Gd2Ru2O7 [Fd-3m], (110) surface, ending in half a plane of GdRu over 2 O by r²SCAN → surface energy σ 1.60 J m-2
tetragonal Ba5Sr4 [I4/mmm], (100) surface, 2 Ba termination above Sr by r²SCAN → surface energy σ 0.33 J m-2
monoclinic Hf5S8 [C2/m], (11-1) surface, 2 S termination above 2 Hf by r²SCAN → surface energy σ 0.50 J m-2
monoclinic Dy2Mo3Si4 [P21/c], (010) surface, DyMo termination above Si by r²SCAN → surface energy σ 2.15 J m-2
triclinic Ba2ZnB6O12 [P-1], (-113) surface, O termination above O and O by r²SCAN → surface energy σ 0.45 J m-2
orthorhombic Pt2Al [Pnma], (001) surface, Pt termination above Al by r²SCAN → surface energy σ 1.79 J m-2
AgVP2O7 [P21/c], (001) surface, ending in 2 O over P2O, 2 O and O by r²SCAN+U → surface energy σ 1.15 J m-2
monoclinic Sr2MnMoO6, (10-1) surface, O termination above O and O by r²SCAN+U → surface energy σ 1.00 J m-2